{"compound": "gas-phase dissociative electron attachment e⁻ + SiH2(NMe2)2 → SiH2(NMe2) + NMe2⁻", "method": "CCSD(T)//ωB97X-D3(BJ)", "remark": "not checked against measurements", "thermodynamic energy threshold E_thr at 0 K [eV]": 3.50}
{"compound": "ruthenium", "system": "v_Ru-mediated In_Ru diffusion, path: the lowest for long-range travel", "method": "DFT (r2SCAN)", "remark": "a rival form or path lies close; the same calculation in PBEsol missed its lab check", "migration volume (positive if pressure raises the barrier) [Å^3]": 2.8, "biaxial strain sensitivity of the activation energy for migration, (001) plane, tension positive [meV/%]": -98, "min. dE_m/dε over orientations (uniaxial stress ∥ [100], tensile ε > 0) [meV/%]": -73, "max. dE_m/dε over orientations (uniaxial stress ∥ [100], tensile ε > 0) [meV/%]": 17}
{"compound": "V_N defect in the interface region of Si4O5N2 on Si(001)", "system": "0.1 Å deep in the a-Si4O5N2 layer measured from interface 2, bonded to 3 Si", "method": "DFT (r2SCAN)", "remark": "one site in one model; a metastable level in HSE06; the defect moves or rebonds away from this site; includes a wider rearrangement of the stack; the same calculation in HSE06 missed its lab check", "Et − Ev (0/-1), Si [eV]": 0.48}
{"compound": "NiLuB4", "space_group": "Pbam, no. 55", "system": "r2SCAN-relaxed structure, c < a < b", "method": "r2SCAN with spin–orbit coupling + Boltzmann transport with a constant relaxation time", "remark": "the same calculation in r2SCAN missed its lab check on Hall coefficients for a constant mean free path; the mean Hall coefficient's sign depends on the scattering that is assumed; so anisotropic that a polycrystal's value can lie far from the mean", "ordinary RH at 295 K (H ∥ a, low-field limit, negative if electron-like) [×10⁻¹⁰ m³/C]": 0.044, "ordinary Hall coefficient R0 at 295 K in a weak field parallel to b (negative for electron-like carriers) [×10⁻¹⁰ m³/C]": -0.323, "low-field ordinary Hall coefficient RH at 295 K for B ∥ c [×10⁻¹⁰ m³/C]": 3.93, "ordinary RH at 295 K (low-field limit, directional average, negative if electron-like) [×10⁻¹⁰ m³/C]": 1.22}
{"compound": "the aqueous oxidation of the Si-Si bond of SiHF-Si on an edge of a ten-atom cage cut from silicon and capped with H, as on a (100) face (a cluster model of silicon) by peracetic acid", "system": "3 further explicit waters, etchant at 1 mol/L, multistep oxidation", "method": "PBE0-D3(BJ)/SMD//B3LYP-D4", "remark": "this method missed its lab check; the change with temperature is unreliable; a structure keeps a stray imaginary mode", "log10 of the per-bond transition state theory rate in s⁻¹ at 80 °C in 1 M etchant": 2.3}
{"compound": "amorphous SiO2 surface model (OH coverage = 4.1 nm⁻²)", "system": "band of the antisymmetric C-H stretch of CH3 bonded to N (the lower in wavenumber of 2 such; 3 modes per cell) at the reacting site before the step O-H* + O-Hf(NEtMe)3* → (O)2Hf(NEtMe)2* + HNEtMe (earlier: Hf(NEtMe)4 binds at O-H and loses NEtMe as HNEtMe), simulation cell of 1.5 nm²", "method": "rev-vdW-DF2", "remark": "such values missed their lab check in r2SCAN+rVV10; one small patch, and a learned potential made the glass", "intensity-weighted band center in the harmonic approximation [cm-1]": 2919}
{"compound": "5-layer stack of BN in Ab Bc Ca Ab Bc stacking", "system": "stacking sequence read from the bottom up, capital letters denote anions", "method": "r2SCAN+rVV10", "remark": "not checked against measurements", "VB edge position at K relative to E_vac on the upper side [eV]": -5.605, "fraction of the VBM probability density in layer 1 from the bottom [%]": 100, "fraction of the VBM probability density in layer 2 from the bottom [%]": 0.00, "fraction of the VBM probability density in layer 3 from the bottom [%]": 0.00, "fraction of the VBM probability density in layer 4 from the bottom [%]": 0.00, "fraction of the VBM probability density in layer 5 from the bottom [%]": 0.00}
{"compound": "hydroxylated monoclinic HfO2(001), with 7.6 bridging OH per nm², after replacing 5.7 OH per nm² by Cl", "system": "removal of one surface atom as HfCl4(g), 1.05 nm² cell", "method": "rev-vdW-DF2//r2SCAN+rVV10", "remark": "not checked against measurements; an upper bound", "E_rem, lowest value among the sites found, any ligands sourced from the surface [eV]": 3.42}